First-principles data

GaS, sheet by DFT (PBE) -> a 3.625 Å, average distance from each atom to its closest neighbor 2.358 Å, out-of-plane distance between the outermost atoms 4.644 Å, average distance from Ga to its 4 nearest neighbors 2.386 Å
Hf2ZrTiSi8 [Pm] by DFT-LDA -> a 7.208 Å, unit-cell edge length b 3.602 Å, c-axis lattice parameter 7.293 Å
zinc-blende ZnS [F-43m] by DFT (PBEsol) -> a 5.358 Å [measured: a = 5.4 Å (sphalerite)]
Al₆P₂NAs₃ [P31m] by DFT (PBE) -> a 6.625 Å, c-axis lattice parameter 6.267 Å
Zn₂CdTe₃ [P3m1], substitutional As impurity at the Te site (next to 1 Cd and 3 Zn), dopant: As, 16.7% by DFT (PBE) -> a 4.394 Å, c-axis lattice parameter 10.88 Å, average distance from the impurity site to the 4 nearest atoms 2.585 Å, relative variation of the volume per atom -4.303 %
Zn₂MgCdS₄ [P3m1] by DFT (PBEsol) -> a 3.915 Å, c-axis lattice parameter 12.89 Å
Si₆Ge₅Sn [P3m1] by DFT (PBEsol) -> a 3.980 Å, c-axis lattice parameter 19.52 Å
SnInAg₆ [P4/mmm] by DFT (PBEsol) -> a 4.156 Å, c-axis lattice parameter 8.315 Å
hR6-calcium disilicide, substitutional Sc impurity at the Ca site, dopant: Sc, 12.5% by DFT (PBEsol) -> a 3.850 Å, c-axis lattice parameter 29.09 Å, average distance from the impurity site to the 7 nearest atoms 2.915 Å, relative variation of the volume per atom -2.740 %
TiZr₂HfSi₄ [Pm], substitutional Sc impurity at the Zr site (site 1 of 2), 1/8 substitution by DFT (PBE) -> a 5.241 Å, unit-cell edge length b 3.755 Å, c-axis lattice parameter 6.892 Å, average distance from the impurity site to the 7 nearest atoms 2.729 Å, relative variation of the volume per atom -0.021 %
ZrSeF₂ [P4/mmm], substitutional Ti impurity at the Zr site, 1/8 substitution by DFT (PBE) -> a 4.173 Å, c-axis lattice parameter 5.120 Å, average distance from the impurity site to the 4 nearest atoms 2.014 Å, relative variation of the volume per atom -2.015 %
GeSb2STe3 [R3m], Cl substituting for S, 1 in 4 by rev-vdW-DF2 -> a 4.237 Å, c-axis lattice parameter 39.57 Å, average distance from the impurity site to the 6 nearest atoms 3.015 Å, relative variation of the volume per atom 1.536 %
Ga₃NAs₂ [Imm2] by DFT (PBEsol) -> a 3.727 Å, unit-cell edge length b 11.26 Å, c-axis lattice parameter 5.219 Å, calculated density 5.657 g/cc, average distance from each atom to its closest neighbor 2.131 Å, minimum interatomic distance 1.953 Å
Zn6S2Se3Te [P3m1] by DFT (PBEsol) -> a 3.966 Å, c-axis lattice parameter 19.56 Å
alpha-cristobalite silicon(IV) oxide, substitutional Sb impurity at the Si site, 1/8 substitution by DFT (PBE) -> a 5.120 Å, c-axis lattice parameter 7.449 Å, average distance from the impurity site to the 4 nearest atoms 1.991 Å, relative variation of the volume per atom 5.656 %
Li2TaNbO6 [R-3], Sn substituting for Nb, 1 in 4 by DFT (PBE) -> a 5.218 Å, c-axis lattice parameter 13.94 Å, average distance from the impurity site to the 6 nearest atoms 2.073 Å, relative variation of the volume per atom 0.895 %
ordered Mg₀.₃₇₅Zn₀.₆₂₅O [P3m1], substitutional Al impurity at the Zn site (site 5 of 5), 1/15 substitution by DFT (PBEsol) -> a 3.261 Å, c-axis lattice parameter 20.60 Å, average distance from the impurity site to the 4 nearest atoms 1.808 Å, relative variation of the volume per atom 0.000 %
CoPd [R-3m] by DFT (PBEsol) -> a 2.638 Å, c-axis lattice parameter 12.67 Å, calculated density 10.79 g/cc, average distance from each atom to its closest neighbor 2.603 Å, average distance from Pd to its 12 nearest neighbors 2.621 Å
TiS, (11-20) film, about 8 Å thick by DFT (PBE) -> a 3.221 Å, unit-cell edge length b 5.661 Å, average distance from each atom to its closest neighbor 2.429 Å, out-of-plane distance between the outermost atoms 6.899 Å
Al₂In₄As₃Sb₃ [P3m1], substitutional Sn impurity at the Sb site (site 3 of 3), 1/9 substitution by DFT (PBEsol) -> a 4.365 Å, c-axis lattice parameter 21.52 Å, average distance from the impurity site to the 4 nearest atoms 2.672 Å, relative variation of the volume per atom -0.044 %
AlBN₂ [Cm] by DFT (PBEsol) -> a 11.27 Å, unit-cell edge length b 2.667 Å, c-axis lattice parameter 4.900 Å, calculated density 3.161 g/cc, average distance from each atom to its closest neighbor 1.587 Å, lattice angle β of the conventional cell 110.1 °
Ti₄CN₃ [Pm3̄m], substitutional F impurity at the C site, 1/4 substitution by DFT (PBEsol) -> a 4.241 Å, average distance from the impurity site to the 6 nearest atoms 2.275 Å, relative variation of the volume per atom 1.034 %
BiSbSeTe₂ [R3m], substitutional As impurity at the Se site, dopant: As, 14.3% by PBE+D3(BJ) -> a 4.232 Å, c-axis lattice parameter 29.65 Å, average distance from the impurity site to the 6 nearest atoms 2.969 Å, relative variation of the volume per atom -0.151 %
L12 Fe₃Ge by DFT (PBEsol) -> a 3.584 Å, calculated density 8.661 g/cc, average distance from each atom to its closest neighbor 2.534 Å, minimum interatomic distance 2.534 Å [measured: a = 3.66 Å (cubic L1_2 (ε1))]
half-Heusler ScAuSn [F-43m] by DFT (PBEsol) -> a 6.419 Å [measured: a = 6.419 Å (MgAgAs type)]
fcc palladium by DFT (PBE) -> a 3.946 Å, calculated density 11.50 g/cc, average distance from each atom to its closest neighbor 2.790 Å, minimum interatomic distance 2.790 Å [measured: a = 3.891 Å (fcc), density = 12.02 g/cm³ (wrought metal)]
AuAl₂ [I4/mcm] by DFT (PBEsol) -> a 6.216 Å, c-axis lattice parameter 5.379 Å
L10 CuNi [P4/mmm], substitutional Pt impurity at the Ni site, dopant: Pt, 25% by DFT-LDA -> a 2.496 Å, c-axis lattice parameter 3.574 Å, average distance from the impurity site to the 12 nearest atoms 2.506 Å, relative variation of the volume per atom 7.106 %
GeBi₂Te₄, 2D slab by DFT (PBE) -> a 4.366 Å, out-of-plane distance between the outermost atoms 11.07 Å
Re₃N [Amm2], substitutional Nb impurity at the Re site (12-fold site), (112̄0)-oriented, in-plane biaxial strain of +3%, 1 of 24 sites doped by DFT (PBEsol) -> a 7.321 Å, unit-cell edge length b 2.760 Å, c-axis lattice parameter 5.008 Å, average distance from the impurity site to the 12 nearest atoms 2.827 Å, relative variation of the volume per atom 0.362 %
6H-perovskite Ru₂Ba₃LiO₉, substitutional Pt impurity at the Ru site, 1/4 substitution by DFT (PBE) (remark: not the ground state) -> a 5.829 Å, c-axis lattice parameter 14.38 Å, average distance from the impurity site to the 6 nearest atoms 2.008 Å, relative variation of the volume per atom 0.431 %
Co₄NbTi [F4̄3m] by DFT (PBE) -> a 6.677 Å